compound, symmetry, system, measured, functional, remark, heat of formation [eV per atom]
In₃Al₄P₄As₃, "R3m, no. 160", -, -, PBE+D3(BJ), doubtful: it includes the strain energy of another functional's geometry, -0.32
Sr₂HfPbO₆, "Pmm2, no. 25", -, -, DFT (r2SCAN), -, -2.78
Hf₂SiN₄, "Cc, no. 9", -, -, PET-OMat-S (machine-learned potential), -, -1.39
tetragonal germanium(IV) oxide, -, starting from orthorhombic Pnnm, "formation enthalpy -580 kJ/mol (tetragonal, 298 K)", DFT (PBEsol), -, -1.64
Ge₃C, "Pmn2₁, no. 31", -, -, DFT (PBEsol), -, 0.42
anatase hafnium(IV) oxide, -, -, HfO2 (phase not stated): formation enthalpy -266 kcal/mol (298 K), SCAN, doubtful: it includes the strain energy of another functional's geometry, -3.89
CdHgSSe, R3m, -, -, MACE-MPA-0 (machine-learned potential), -, -0.39
WReSe₂Te₂, "P3m1, no. 156", -, -, DFT (LDA), doubtful: it includes the strain energy of another functional's geometry, -0.12
cubic perovskite CsHgF₃, -, -, -, SCAN, -, -2.17
W₇CrN₈, "P3m1, no. 156", -, -, DFT (PBE), doubtful: it includes the strain energy of another functional's geometry, -0.22
ordered CuIn₀.₇₅Ga₀.₂₅O₂, "P2/m, no. 10", -, -, DFT (PBEsol), -, -1.22
ordered GeS₀.₄Se₀.₆, "R3̄m, no. 166", -, -, r²SCAN+rVV10, doubtful: it includes the strain energy of another functional's geometry, -0.19
Co₂Ni, "P4/nmm, no. 129", -, -, DFT (PBEsol), -, 0.00
ScInGaN₃, "P3m1, no. 156", -, -, DFT (PBE), -, -0.59
MnFeNiAl, "F4̄3m, no. 216", -, -, DFT (PBE), doubtful: it includes the strain energy of another functional's geometry, -0.26
Ce₂Sb, "I4/mmm, no. 139", -, -, DFT (PBE), -, -0.75
AgAu6Sn5, P3m1, -, -, DFT (LDA), doubtful: it includes the strain energy of another functional's geometry, 0.05
anatase titanium(IV) oxide, -, initially C2/c, "formation enthalpy -224.6 kcal/mol, or -3.247 eV/atom (anatase, 298 K)", revPBE, doubtful: it includes the strain energy of another functional's geometry, -2.89
Y₃Sc₂InN₆, "P3m1, no. 156", -, -, PET-MAD-S 1.6 (machine-learned potential), -, -1.70
Cd₅HgS₃Te₃, "P3m1, no. 156", -, -, MS2, -, -0.38
Ba₂LaAg₅S₆, "C2/m, no. 12", -, -, MS2, doubtful: it includes the strain energy of another functional's geometry, -1.09
lead metagermanate, "R32, no. 155", -, -, PBE+D3, doubtful: it includes the strain energy of another functional's geometry, -1.27
Ge2SiN4, Pm, -, -, PET-OMAD-S (machine-learned potential), -, -0.53
ordered SnSe₀.₅S₀.₅, "Pmc2₁, no. 26", -, -, PET-OMAD-S (machine-learned potential), doubtful: it includes the strain energy of another functional's geometry, -0.46